[revPBE] intermetallic RuAl2, (10-10) slab, around 15 Å thick, {211} surface in the parent cubic setting, substitutional Mg on the outermost Al sites (remark: doubtful): D(E) averaged from about 0.2 eV below to about 0.2 eV above E_F = 0.588 states/eV per atom
[DFT-PBE] intermetallic MoReNi4 (C2/m, #12), (100) surface plane, film 7.6 angstroms in thickness: work function Φ = 5.15 eV
[DFT-PBE] intermetallic Ta2MoCo (Fm-3m, #225): unit-cell parameter a = 6.311 angstrom, ρ = 13.66 g/cm³, mean nearest-neighbor separation = 2.733 angstrom, closest atom–atom distance = 2.733 angstrom
[PET-OMat-S (machine-learned potential)] intermetallic PdNiIn3 (P3m1, #156), (11-20) surface plane, film 8.9 angstroms in thickness: surface energy per unit area = 0.77 J m⁻²